With r2SCAN with half a core hole, we obtain for an O atom (neighbours Ga at 1.85 Å (which has 4 O), Ga at 1.87 Å (4 O), Ga at 2.20 Å (5 O), Zn at 2.28 Å (6 O)) in a-GaZnO (Ga:Zn = 2:1) (quenched sample no. 1, free of defects, convolved with a 1 eV broadening function, energies calibrated on the observed peak of ZnO) (remark: not checked against measurements; a learned potential made the glass) a height of the only peak in the O K-edge absorption cross-section of 1.23 Mb.
Calculations on an O atom (of a hydroxyl; neighbours In at 2.18 Å (which has 5 O), In at 2.26 Å (5 O), In at 2.28 Å (5 O); H at 0.999 Å; 1.0 Å from the defect) at interstitial H (charge +1; as a hydroxyl; nearest metals In at 2.5 Å, In at 2.5 Å, Zn at 2.6 Å, In at 2.7 Å and In at 2.7 Å) in amorphous InGaZnO4 of low density (4.75 g/cm³) (1 eV broadening, energy scale calibrated to ZnO's measured peak) with r2SCAN with a full core hole (remark: not checked against measurements; a learned potential made the glass) yield a cross section at the 1st of 2 maxima in the O K-edge NEXAFS spectrum of 0.81 Mb and an absolute height of the 2nd of 2 peaks in the oxygen K-edge absorption spectrum of 1.23 Mb.
With r2SCAN with a full core hole, we obtain for an O atom (neighbours Ga at 1.83 Å (which has 4 O), Ga at 1.86 Å (4 O), In at 2.27 Å (5 O); 3.31 Å from the defect) at an O vacancy (charge 0; the missing O was bonded to 3 Ga; nearest metals Ga at 1.7 Å, Ga at 2.2 Å, Ga at 2.2 Å, Ga at 3.4 Å and Ga at 3.5 Å) in a-InGaO (In:Ga = 1:5) (convolved with a 1 eV broadening function, energies calibrated on the observed peak of ZnO) (remark: not checked against measurements; a learned potential made the glass; includes a lasting rearrangement of the glass) a cross section at the 1st of 4 maxima in the O K-edge NEXAFS spectrum of 1.16 Mb, an absolute height of the 2nd of 4 peaks in the oxygen K-edge absorption spectrum of 0.80 Mb, a σ_peak (O K-edge XAS, peak 3 of 4) of 0.75 Mb and an O K-edge absorption cross section at the 4th of 4 peaks of 0.44 Mb.
Calculations on an O atom (of a hydroxyl; neighbours Zn at 1.92 Å (which has 4 O), Zn at 1.95 Å (4 O); H at 0.991 Å; 0.99 Å from the defect) at interstitial H (charge +1; as a hydroxyl; nearest metals Zn at 2.5 Å, Zn at 2.5 Å, Zn at 2.6 Å, Zn at 2.8 Å and Zn at 2.9 Å) in a-GaZnO (Ga:Zn = 1:5) (convolved with a 1 eV broadening function, energies calibrated on the observed peak of ZnO) with r2SCAN with a full core hole (remark: not checked against measurements; a learned potential made the glass; includes a lasting rearrangement of the glass) yield a cross section at the 1st of 2 maxima in the O K-edge NEXAFS spectrum of 0.74 Mb and an absolute height of the 2nd of 2 peaks in the oxygen K-edge absorption spectrum of 1.51 Mb.
Calculations on an O atom (neighbours Ga at 1.83 Å (which has 4 O), Zn at 1.89 Å (3 O), In at 2.11 Å (5 O); 3.67 Å from the defect) at an O vacancy (charge +2; the missing O was bonded to 1 In and 2 Zn; nearest metals Zn at 2.0 Å, Zn at 2.4 Å, In at 2.7 Å, Ga at 3.1 Å and Ga at 3.5 Å) in amorphous indium gallium zinc oxide with an atomic ratio of In:Ga:Zn = 1:1:2 (convolved with a 1 eV broadening function, energies calibrated on the observed peak of ZnO) with LAK with a full core hole on r2SCAN geometries (remark: not checked against measurements; a learned potential made the glass) yield a cross section at the 1st of 5 maxima in the O K-edge NEXAFS spectrum of 0.91 Mb, an absolute height of the 2nd of 5 peaks in the oxygen K-edge absorption spectrum of 0.96 Mb, a σ_peak (O K-edge XAS, peak 3 of 5) of 0.64 Mb, an O K-edge absorption cross section at the 4th of 5 peaks of 0.56 Mb and an O K-edge absorption cross section at the 5th of 5 peaks of 0.61 Mb.
With r2SCAN with a full core hole, we obtain for an O atom (of a hydroxyl; neighbours Zn at 1.91 Å (which has 4 O), Zn at 1.99 Å (4 O), Ga at 2.35 Å (5 O); H at 0.993 Å; 0.99 Å from the defect) at interstitial H (charge +1; as a hydroxyl; nearest metals Zn at 2.2 Å, Zn at 2.5 Å, Ga at 2.7 Å, Zn at 2.7 Å and Ga at 2.8 Å) in a-GaZnO (Ga:Zn = 1:1) (convolved with a 1 eV broadening function, energies calibrated on the observed peak of ZnO) (remark: not checked against measurements; a learned potential made the glass; includes a lasting rearrangement of the glass) a height of the only peak in the O K-edge absorption cross-section of 1.25 Mb.
Calculations on an O atom (neighbours Zn at 1.95 Å (which has 4 O), Ga at 1.96 Å (5 O), Zn at 1.97 Å (4 O), Zn at 2.07 Å (4 O)) in amorphous indium gallium zinc oxide with an atomic ratio of In:Ga:Zn = 3:1:2 (quenched sample no. 7, free of defects, convolved with a 1 eV broadening function, energies calibrated on the observed peak of ZnO) with r2SCAN with half a core hole (remark: not checked against measurements; a learned potential made the glass) yield a cross section at the 1st of 4 maxima in the O K-edge NEXAFS spectrum of 1.35 Mb, an absolute height of the 2nd of 4 peaks in the oxygen K-edge absorption spectrum of 0.96 Mb, a σ_peak (O K-edge XAS, peak 3 of 4) of 0.66 Mb and an O K-edge absorption cross section at the 4th of 4 peaks of 0.50 Mb.
Calculations on an O atom (neighbours In at 2.11 Å (which has 5 O), In at 2.16 Å (5 O), In at 2.19 Å (6 O), Zn at 2.19 Å (5 O)) in amorphous indium gallium zinc oxide with an atomic ratio of In:Ga:Zn = 5:1:6 (quenched sample no. 5, free of defects, convolved with a 1 eV broadening function, energies calibrated on the observed peak of ZnO) with r2SCAN with a full core hole (remark: not checked against measurements; a learned potential made the glass) yield a cross section at the 1st of 2 maxima in the O K-edge NEXAFS spectrum of 1.32 Mb and an absolute height of the 2nd of 2 peaks in the oxygen K-edge absorption spectrum of 0.70 Mb.
Calculations on an O atom (neighbours Ga at 1.82 Å (which has 4 O), Ga at 1.86 Å (4 O), Zn at 2.03 Å (4 O)) in a-GaZnO (Ga:Zn = 5:1) (quenched sample no. 8, free of defects, convolved with a 1 eV broadening function, energies calibrated on the observed peak of ZnO) with r2SCAN with half a core hole (remark: not checked against measurements; a learned potential made the glass) yield a cross section at the 1st of 4 maxima in the O K-edge NEXAFS spectrum of 0.83 Mb, an absolute height of the 2nd of 4 peaks in the oxygen K-edge absorption spectrum of 1.15 Mb, a σ_peak (O K-edge XAS, peak 3 of 4) of 0.98 Mb and an O K-edge absorption cross section at the 4th of 4 peaks of 0.46 Mb.
Calculations on an O atom (neighbours Ga at 1.79 Å (which has 4 O), Ga at 1.86 Å (4 O), Ga at 2.02 Å (5 O)) in amorphous In-Ga-Zn oxide (In:Ga:Zn = 1:3:2) (defect-free, quenched sample 6, 1 eV broadening, energy scale calibrated to ZnO's measured peak) with LAK with a full core hole on r2SCAN geometries (remark: not checked against measurements; a learned potential made the glass) yield a cross section at the 1st of 3 maxima in the O K-edge NEXAFS spectrum of 1.42 Mb, an absolute height of the 2nd of 3 peaks in the oxygen K-edge absorption spectrum of 0.65 Mb and a σ_peak (O K-edge XAS, peak 3 of 3) of 0.69 Mb.
Calculations on an O atom (neighbours Ga at 1.84 Å (which has 4 O), Ga at 1.87 Å (4 O), Ga at 1.94 Å (4 O)) in Ga2O3 in the amorphous phase (quenched sample no. 7, free of defects, convolved with a 1 eV broadening function, energies calibrated on the observed peak of ZnO) with LAK with a full core hole on r2SCAN geometries (remark: not checked against measurements; a learned potential made the glass) yield a cross section at the 1st of 2 maxima in the O K-edge NEXAFS spectrum of 1.47 Mb and an absolute height of the 2nd of 2 peaks in the oxygen K-edge absorption spectrum of 0.43 Mb.
With r2SCAN with a full core hole, we obtain for an O atom (neighbours Zn at 2.03 Å (which has 5 O), In at 2.20 Å (5 O), In at 2.23 Å (5 O), In at 2.32 Å (6 O)) in a-InZnO (In:Zn = 5:1) (quenched sample no. 4, free of defects, convolved with a 1 eV broadening function, energies calibrated on the observed peak of ZnO) (remark: not checked against measurements; a learned potential made the glass) a cross section at the 1st of 4 maxima in the O K-edge NEXAFS spectrum of 0.94 Mb, an absolute height of the 2nd of 4 peaks in the oxygen K-edge absorption spectrum of 0.70 Mb, a σ_peak (O K-edge XAS, peak 3 of 4) of 0.80 Mb and an O K-edge absorption cross section at the 4th of 4 peaks of 0.42 Mb.